Computed values

ZrSnSiGeO8 (I-4m2)
functional: v2-sregTM
me*: 0.42 m_e

MnGeCl4 (C2/m)
functional: DFT (LDA)
remark: doubtful
me*: 1.92 m_e

NiBe5MgO8 (Immm)
functional: AK13
me*: 1.18 m_e

As2OS2 (P1), freestanding sheet, 2L
functional: DFT (LDA)
me*: 1.33 m_e